Simulation summary

Compound, Symmetry, Theory, ΔE relative to R3c [meV/atom]
LiTaO3, Cmcm, MACE-MPA-0+D3(BJ) (machine-learned potential), 229.3